Q: What does r2SCAN+rVV10 give for a B atom (in BH2; bonded to 2 H, and to 4 W of the surface) of the adsorbed product of the step BH3 → BH2* + H* on clean W(110) (surface concentration Γ = 0.88 nm⁻²) (remark: the product may have lower forms)?
A: The interatomic distance between bonded B and H atoms is 1.24 angstrom, the min. B-W bond length (to surface) is 2.16 angstrom, the longest B–W bond length to the surface is 2.69 angstrom and the Δz above the uppermost heavy atom of the adsorbate-free surface is 1.5 angstrom.